monoclinic GeSi₂N₄ in Pm, #6, under biaxial strain of -1.5% in the (100) plane
functional: DFT (PBE)
unit-cell parameter a: 7.826 Å
length of lattice vector b: 2.942 Å
c-axis lattice parameter: 7.702 Å
crystal density: 3.958 g cm⁻³
mean NN distance: 1.750 Å
minimum first-shell coordination distance d_min of Ge: 1.812 Å

orthorhombic Ca₂Sm₂Ni₄Si₃ in Cmcm, #63
functional: DFT (PBE)
unit-cell parameter a: 4.092 Å
length of lattice vector b: 10.27 Å
c-axis lattice parameter: 19.65 Å